With r²SCAN+D3(BJ), we obtain for trigonal TaZrHfS6 [P3m1] (P = 0.5 GPa) an average volume per atom of 21.0 Å^3/atom.
Calculations on orthorhombic TaLiS3 [Pnma] ((010) in-plane biaxial strain of +1%) with DFT-r2SCAN yield an average volume per atom of 19.2 Å^3/atom.
Calculations on rhombohedral Al5In2As6Sb [R3m] (+1.5% axial strain in the [1-100] direction) with DFT-PBEsol yield an average volume per atom of 25.3 Å^3/atom.
Calculations on tetragonal Al3Mn2Ru [P4/mmm] with DFT-r2SCAN (remark: doubtful) yield an average volume per atom of 13.6 Å^3/atom.
With MACE-MPA-0 (machine-learned potential), we obtain for monoclinic BiSr5PO2 [Cm] an average volume per atom of 28.0 Å^3/atom.
Calculations on orthorhombic ReVMo2S8 [Imm2] with r²SCAN+D3(BJ) yield an average volume per atom of 17.5 Å^3/atom.
Calculations on orthorhombic ordered Cd0.25Hg0.75S0.5Te0.25Se0.25 [Imm2] (Imm2 ordered phase, 100% dissimilar pairs) with DFT-r2SCAN yield an average volume per atom of 29.1 Å^3/atom.
With revM06, we obtain for orthorhombic B6NP5 [Pmm2] an average volume per atom of 10.4 Å^3/atom.
Calculations on tetragonal NbLuO4 [I41/amd] with DFT-r2SCAN yield an average volume per atom of 14.1 Å^3/atom.
Calculations on tetragonal ordered Ta0.5Nb0.5Co2Al [P4/mmm] with OFR2 yield an average volume per atom of 12.8 Å^3/atom.
With MACE-MPA-0 (machine-learned potential), we obtain for PtNi3Cu3Al [R3m] an average volume per atom of 12.3 Å^3/atom.
With CHGNet 0.3.0 (machine-learned potential), we obtain for trigonal NiLaO6Cl [P312] (remark: not the ground state) an average volume per atom of 12.5 Å^3/atom.